Calculated properties

r2SCAN+rVV10 predicts that VMo₂WTe₈ (Pm, monoclinic) has a DOS near EF (about ±0.4 eV) of 0.357 states/eV per atom.
LDA gives Nb₂Se₃Te (P3m1, trigonal) a DOS near EF (about ±0.4 eV) of 0.634 states/eV per atom.